orthorhombic Ti2WMoSi4 [Pmm2, orthorhombic], neutral tungsten on the titanium site (next to 4 Mo, 6 Si and 2 Ti), 32-atom supercell, referenced to the pure elements | PET-MAD-S 1.6 (machine-learned potential) | defect formation energy: 1.19 eV
AlBNP [P3m1], neutral B-on-P antisite, 36-atom cell, from the pure elements | DFT-r2SCAN (remark: doubtful: it includes the strain energy of another functional's geometry) | defect formation energy: 2.29 eV
monoclinic GeSi2N4 [Pm, monoclinic], neutral vacancy on the nitrogen sublattice (site 1 of 8), 28-atom supercell, referenced to the pure elements | PET-OMat-S (machine-learned potential) | defect formation energy: 3.62 eV
TiNbCo4 [F-43m], neutral Co-on-Ti antisite, 24-atom cell, from the pure elements | DFT-r2SCAN (remark: doubtful: it includes the strain energy of another functional's geometry) | defect formation energy: 0.59 eV
orthorhombic WMo3S6Se2 [Pmm2, orthorhombic], neutral vacancy on the sulfur sublattice (next to 1 Mo and 2 W), 24-atom supercell, referenced to the pure elements | r²SCAN+D3(BJ) | defect formation energy: 3.63 eV
CuGaGe2O6 [R3], neutral O vacancy (4-fold site), 40-atom cell, from the pure elements | DFT (LDA) | defect formation energy: 3.88 eV
defect chalcopyrite ZnAl2Se4, neutral zinc on the aluminum site (site 2 of 2), 35-atom supercell, referenced to the pure elements | DFT (LDA) (remark: doubtful: it includes the strain energy of another functional's geometry) | defect formation energy: 1.88 eV
tetragonal RuAl2 [I4/mmm, tetragonal], neutral vacancy on the ruthenium sublattice, 27-site supercell, μ_Ru at the Ru-rich limit | PET-OMat-S (machine-learned potential) | defect formation energy: 3.00 eV
W, neutral interstitial hydrogen, 32-atom supercell, referenced to the pure elements | DFT-PBE (remark: doubtful: it includes the strain energy of another functional's geometry) | defect formation energy: 1.00 eV
trigonal Al2PAs [P3m1, trigonal], neutral arsenic on the aluminum site (next to 1 As and 3 P), 32-atom supercell, referenced to the pure elements | DFT-PBEsol (remark: doubtful: it includes the strain energy of another functional's geometry) | defect formation energy: 2.24 eV
orthorhombic PdSi, neutral palladium interstitial, 32-site supercell, μ_Si at the Si-rich limit | LAK (remark: doubtful: it includes the strain energy of another functional's geometry) | defect formation energy: 2.85 eV
stishovite (SiO2) [P42/mnm, tetragonal], neutral vacancy on the silicon sublattice, 24-site supercell, μ_O at the O-rich limit | DFT-PBE | defect formation energy: 5.61 eV
cubic SrTiO3 [Pm-3m, cubic], neutral interstitial hydrogen, 40-atom supercell, referenced to the pure elements | DFT-PBEsol | defect formation energy: 3.21 eV
hexagonal MgY2Te4 [P-6m2, hexagonal], neutral vacancy on the tellurium sublattice (4-fold site), 28-atom supercell, referenced to the pure elements | DFT-PBEsol (remark: doubtful: it includes the strain energy of another functional's geometry) | defect formation energy: 3.70 eV
trigonal SrAl2Si2 [P-3m1, trigonal], neutral silicon on the aluminum site, 30-atom supercell, referenced to the pure elements | PET-OMat-S (machine-learned potential) | defect formation energy: 0.65 eV
Ge5Si7 [R3], neutral Si vacancy (next to 1 Ge and 3 Si), 24-atom cell, Si-rich | DFT-PBEsol | defect formation energy: 3.19 eV
Ga2PAs [P3m1], neutral Ga vacancy (site 5 of 6), 36-atom cell, from the pure elements | DFT-PBE (remark: doubtful: it includes the strain energy of another functional's geometry) | defect formation energy: 3.77 eV
ScBiO2S [P-6m2], neutral O vacancy (4-fold site), 30-atom cell, from the pure elements | DFT-PBEsol | defect formation energy: 3.43 eV
monoclinic SnPtS2Te2 [Cm, monoclinic], neutral tin on the tellurium site (site 1 of 3), 24-atom supercell, referenced to the pure elements | PET-OMat-S+D3(BJ) (machine-learned potential) | defect formation energy: 0.16 eV
rutile TiO2 [P42/mnm, tetragonal], neutral vacancy on the titanium sublattice, 24-site supercell, μ_O at the O-rich limit | DFT-r2SCAN (remark: doubtful) | defect formation energy: 5.85 eV
monoclinic GeSi3O8 [C2, monoclinic], neutral vacancy on the silicon sublattice (site 2 of 2), 24-atom supercell, referenced to the pure elements | MACE-MPA-0 (machine-learned potential) | defect formation energy: 16.01 eV
zeta-Fe2N-type W2C, neutral carbon interstitial, 24-site supercell, μ_W at the W-rich limit | PET-OMAD-S (machine-learned potential) | defect formation energy: 1.51 eV
HfS2, neutral vacancy on the sulfur sublattice in a sheet, 36-site supercell, μ_Hf at the Hf-rich limit | SevenNet-0 (machine-learned potential) | defect formation energy: -0.21 eV
rhombohedral perovskite AlLaO3, neutral vacancy on the aluminum sublattice, 40-atom supercell, referenced to the pure elements | DFT-PBEsol | defect formation energy: 12.42 eV
trigonal BeZnSe2 [P3m1, trigonal], neutral vacancy on the beryllium sublattice, 36-atom supercell, referenced to the pure elements | PW91 (remark: doubtful: it includes the strain energy of another functional's geometry) | defect formation energy: 3.04 eV
monoclinic B6P5As [Cm, monoclinic], neutral arsenic on the phosphorus site (site 5 of 5), 36-atom supercell, referenced to the pure elements | MACE-MPA-0+D3(BJ) (machine-learned potential) | defect formation energy: 0.92 eV
PtCuNi [F-43m], neutral Cu vacancy, 24-atom cell, from the pure elements | rSCAN (remark: doubtful: it includes the strain energy of another functional's geometry) | defect formation energy: -1.57 eV
hexagonal MoSeTe [P63mc, hexagonal], neutral molybdenum on the tellurium site, 24-atom supercell, referenced to the pure elements | MACE-MPA-0 (machine-learned potential) (remark: doubtful: it includes the strain energy of another functional's geometry) | defect formation energy: 3.02 eV
Cu, neutral interstitial carbon, 27-atom supercell, referenced to the pure elements | PBE+D3 (remark: doubtful: it includes the strain energy of another functional's geometry) | defect formation energy: 2.90 eV
trigonal CaAgAs [P31m, trigonal], neutral vacancy on the arsenic sublattice (next to 6 Ag and 3 Ca), 27-atom supercell, referenced to the pure elements | PET-OMat-S (machine-learned potential) | defect formation energy: 1.97 eV
hexagonal ZnSe [P6422, hexagonal], neutral interstitial hydrogen, 24-site supercell, μ_Zn at the Zn-rich limit | PET-OMAD-S+D3(BJ) (machine-learned potential) | defect formation energy: 1.19 eV
MgCd2Zn2S5 [Cm], neutral Zn-on-Cd antisite (site 2 of 2), 30-atom cell, from the pure elements | DFT-PBEsol | defect formation energy: -0.45 eV